Interstitial Ge in diamond-cubic Ge (space group Fd-3m) (net spin 0 μB at charge +2 and 1 μB at charge +1) was studied in DD-r2SCAN (remark: one charge is never the lowest (negative U); one vibration describes it poorly; such values missed their lab check), where its Huang Rhys factor (charge +2, from the geometry of charge +1) equals 59, its effective phonon energy (charge +2, along the +2/+1 configuration coordinate) equals 17 meV and its effective phonon energy (charge +1, along the +2/+1 configuration coordinate) equals 10 meV. Within r²SCAN, interstitial N in α-quartz SiO2 (space group P3221) (net spin 0 μB at charge -1 and 1 μB at charge -2, in a metastable form at charge -1) (remark: a lower electronic state was found; one charge is never the lowest (negative U); one vibration describes it poorly; such values missed their lab check) is found to have a Huang Rhys factor (charge -1, from the geometry of charge -2) of 94, an effective phonon energy (charge -1, along the -1/-2 configuration coordinate) of 25 meV, an effective phonon energy (charge -2, along the -1/-2 configuration coordinate) of 40 meV and an emission width at 0 K (hole capture at charge -2) of 0.66 eV. Within DD-r2SCAN, P on Si's site in HfSiO4 (space group I41/amd) (net spin 1 μB at charge -2 and 0 μB at charge -3) (remark: one charge is never the lowest (negative U); it has rearranged away from the named sites; one vibration describes it poorly; such values missed their lab check) is found to have a Huang Rhys factor (charge -2, from the geometry of charge -3) of 46, an effective phonon energy (charge -2, along the -2/-3 configuration coordinate) of 46 meV, a Huang Rhys factor (charge -3, from the geometry of charge -2) of 58, an effective phonon energy (charge -3, along the -2/-3 configuration coordinate) of 35 meV and an emission width at 0 K (hole capture at charge -3) of 0.47 eV. Within r²SCAN, H in an interstitial position in 4H-SiC (M_tot = 0 μ_B at q = +1, M_tot = 1 μ_B at q = 0) (remark: a lower electronic state was found; one charge is never the lowest (negative U); one vibration describes it poorly; from an extrapolated curve; such values missed their lab check) is found to have a Huang Rhys factor (charge 0, from the geometry of charge +1) of 19. A H–N defect pair (H(i)–N(i)) in baddeleyite-type HfO2 (net magnetization 0 μB (q = +2), 1 μB (q = +1), metastable geometry for q = +2) was studied in HSE (remark: one charge is never the lowest (negative U); one vibration describes it poorly; from an extrapolated curve; such values missed their lab check), where its Huang Rhys factor (charge +1, from the geometry of charge +2) equals 150. Within r²SCAN, Hf on In's site next to a vacancy of O in InGaZnO4 (space group P2/m) (with its cations ordered, on the In site with 6 O neighbours at a mean 2.19 Å and the O site with 3 In + 1 Zn neighbours at a mean 2.12 Å, net spin 1 μB at charge +2 and 0 μB at charge +1, in a metastable form at charge +2) (remark: one charge is never the lowest (negative U); the pair isn't bound at some charges; one vibration describes it poorly; such values missed their lab check) is found to have a Huang Rhys factor (charge +2, from the geometry of charge +1) of 53, an effective phonon energy (charge +2, along the +2/+1 configuration coordinate) of 17 meV and an effective phonon energy (charge +1, along the +2/+1 configuration coordinate) of 18 meV. Se incorporated on the N sublattice in beta-Si3N4 (at the N site with 3 Si neighbors (average distance 1.73 Å), spin moment 0 μB in the +1 charge state and 1 μB in the 0 charge state, with the +1 charge state in a metastable structure) was studied in HSE (remark: one charge is never the lowest (negative U); one vibration describes it poorly; from an extrapolated curve; such values missed their lab check), where its Huang Rhys factor (charge 0, from the geometry of charge +1) equals 63. Sn on Al's site in wurtzite AlN (space group P63mc) (net spin 1 μB at charge 0 and 0 μB at charge -1) was studied in HSE (remark: one charge is never the lowest (negative U); one vibration describes it poorly; such values missed their lab check), where its Huang Rhys factor (charge 0, from the geometry of charge -1) equals 33, its effective phonon energy (charge 0, along the 0/-1 configuration coordinate) equals 34 meV, its Huang Rhys factor (charge -1, from the geometry of charge 0) equals 25, its effective phonon energy (charge -1, along the 0/-1 configuration coordinate) equals 49 meV and its emission width at 0 K (hole capture at charge -1) equals 0.51 eV. N incorporated on the O sublattice in monoclinic Ga2O3 (O sublattice position coordinated by 3 Ga atoms, mean separation 1.87 Å, total spin magnetization 0 μB (charge state +1), 1 μB (charge state 0)) was studied in HISS (remark: a lower electronic state was found; one vibration describes it poorly; such values missed their lab check), where its Huang Rhys factor (charge +1, from the geometry of charge 0) equals 31, its effective phonon energy (charge +1, along the +1/0 configuration coordinate) equals 86 meV and its effective phonon energy (charge 0, along the +1/0 configuration coordinate) equals 36 meV. Re incorporated on the Zr sublattice in baddeleyite (ZrO2) (M_tot = 1 μ_B at q = -2, M_tot = 0 μ_B at q = -3) was studied in DD-r2SCAN (remark: one charge is never the lowest (negative U); the spin is unsure; one vibration describes it poorly; such values missed their lab check), where its Huang Rhys factor (charge -2, from the geometry of charge -3) equals 42, its effective phonon energy (charge -2, along the -2/-3 configuration coordinate) equals 19 meV, its Huang Rhys factor (charge -3, from the geometry of charge -2) equals 39 and its effective phonon energy (charge -3, along the -2/-3 configuration coordinate) equals 24 meV. Au in an interstitial position in wurtzite GaN (space group No. 186) (net magnetization 0 μB (q = +1), 1 μB (q = 0), metastable geometry for q = +1) was studied in DD-r2SCAN (remark: one vibration describes it poorly; from an extrapolated curve; such values missed their lab check), where its Huang Rhys factor (charge 0, from the geometry of charge +1) equals 53. Hf incorporated on the Al sublattice in alpha-Al2O3 (space group No. 167) (M_tot = 1 μ_B at q = 0, M_tot = 0 μ_B at q = -1) was studied in HSE (remark: one vibration describes it poorly; such values missed their lab check), where its Huang Rhys factor (charge 0, from the geometry of charge -1) equals 51, its effective phonon energy (charge 0, along the 0/-1 configuration coordinate) equals 43 meV, its effective phonon energy (charge -1, along the 0/-1 configuration coordinate) equals 47 meV and its emission width at 0 K (hole capture at charge -1) equals 0.66 eV. Within HISS, a Sb–Cl defect pair (Sb(Si)–Cl(i)) in Si-I (net magnetization 1 μB (q = +1), 0 μB (q = 0), metastable geometry for q = +1) (remark: it has rearranged away from the named sites; one charge is never the lowest (negative U); the pair isn't bound at some charges; one vibration describes it poorly; such values missed their lab check) is found to have a Huang Rhys factor (charge +1, from the geometry of charge 0) of 13, an effective phonon energy (charge +1, along the +1/0 configuration coordinate) of 14 meV, a Huang Rhys factor (charge 0, from the geometry of charge +1) of 14, an effective phonon energy (charge 0, along the +1/0 configuration coordinate) of 14 meV, an emission width at 0 K (electron capture at charge +1) of 0.04 eV and an emission width at 0 K (hole capture at charge 0) of 0.04 eV. A vacancy–H defect pair (Va(O)–H(i)) in cubic In2O3 (net magnetization 1 μB (q = +2), 0 μB (q = +1), metastable geometry for q = +2) was studied in HISS (remark: one charge is never the lowest (negative U); the pair isn't bound at some charges; one vibration describes it poorly; from an extrapolated curve; such values missed their lab check), where its Huang Rhys factor (charge +1, from the geometry of charge +2) equals 29. Within HISS, a vacant Zr site in ordered Hf0.5Zr0.5O2 (space group No. 7) (net magnetization 0 μB (q = -2), 1 μB (q = -3), metastable geometry for q = -2) (remark: a lower electronic state was found; one charge is never the lowest (negative U); one vibration describes it poorly; from an extrapolated curve; such values missed their lab check) is found to have a Huang Rhys factor (charge -3, from the geometry of charge -2) of 170.